First-principles data

DFT-r2SCAN predicts that an O atom (bonded to 3 Ga; 3.72 Å from the defect) at an O vacancy (charge +2; the missing O was bonded to 3 Ga; nearest metals Ga at 2.4 Å, Ga at 2.4 Å, Ga at 3.0 Å, Ga at 3.2 Å and Ga at 3.5 Å) in amorphous Ga2O3 (remark: not checked against measurements; a learned potential made the glass; includes a lasting rearrangement of the glass; without the cell's charged background, about 0.2 eV higher per unit of positive charge; with the core hole its sign may differ) has an initial-state O 1s binding-energy shift (relative to its element's mean in the defect-free film) of -0.51 eV and an initial-state O 1s binding-energy shift (relative to the same atom without the defect) of 0.09 eV.
DFT-r2SCAN predicts that InAs (F-43m) with Si on 3.7% of the As sites (6.6×10²⁰ cm⁻³) (periodic array of neutral dopants, at the undoped r2SCAN+rVV10 lattice, no spin-orbit coupling) (remark: the same calculation in HSE06 missed its lab check) has a theoretical change in the band gap (undoped host with as many holes in jellium) of 0.012 eV, a rise of the absorption edge (undoped host with as many holes in jellium) of 0.442 eV, an optical effective mass (undoped host with as many holes in jellium) of 0.482 m_e and a unscreened plasma energy (undoped host with as many holes in jellium) of 1.37 eV.
scalar-relativistic MP2 predicts that the isolated neutral C–Pd diatomic system (lowest-energy state found, classical scattering from the repulsive branch, as a function of c.m. collision energy) (remark: not checked against measurements) has a momentum-transfer cross section (at 100 eV) of 2.33 Å², a momentum-transfer cross section (at 300 eV) of 1.44 Å², a momentum-transfer cross section (at 1000 eV) of 0.707 Å² and a momentum-transfer cross section (at 3000 eV) of 0.310 Å².
scalar-relativistic r²SCAN gives the isolated neutral H–O diatomic system (lowest-lying state found, central collision (b = 0), energy in the centre-of-mass frame) (remark: not checked against measurements) a distance of closest approach (at 1 eV) of 0.654 Å, a distance of closest approach (at 3 eV) of 0.621 Å, a distance of closest approach (at 10 eV) of 0.545 Å, a distance of closest approach (at 30 eV) of 0.4365 Å, a distance of closest approach (at 100 eV) of 0.2952 Å and a distance of closest approach (at 300 eV) of 0.1719 Å.
RPBE//r²SCAN+rVV10 predicts that the etch step (*CH2)(*O)2SiF + HCl(g) → (*O)2SiClF + *CH3 (HCl breaking the Si-C back bond; CH2 in place of one of the site's O neighbours) on α-cristobalite SiO2(101) with 4.9 single silanols per nm² (1.63 nm² cell) (remark: not checked against measurements) has an adsorption energy before reaction (negative if bound) of -0.16 eV and a reaction energy (from the separated reactants to the product) of 1.07 eV.
DD-r²SCAN predicts that Ti<sub>Si</sub> in β-silicon nitride (lowest formation energy configuration for each q) (remark: not checked against measurements) has a relaxation volume (charge -1, Fermi level at the valence band top) of 9.8 Å³ and a relaxation volume (charge -1, Fermi level at the conduction band bottom) of 7.6 Å³.
LAK on r²SCAN geometries predicts that an O atom (bonded to 3 In and 1 Zn at 2.02 to 2.35 Å) in amorphous In-Ga-Zn oxide (In:Ga:Zn = 2:2:1) (defect-free, quenched sample 6) (remark: such values missed their lab check; a learned potential made the glass) has a quadrupole coupling C_Q of ¹⁷O of -1.82 MHz.
ωB97M(2) with measured sublimation enthalpies gives the reaction Rh(EtCp)(chd)(g) + 9/4 CH3OH(g) → Rh(s) + 13/2 C2H4(g) + 9/4 CO(g) (chd: 1,3-cyclohexadiene) (remark: the same calculation in ωB97M-V missed its lab check) a reaction enthalpy at 298 K of 4.24 eV.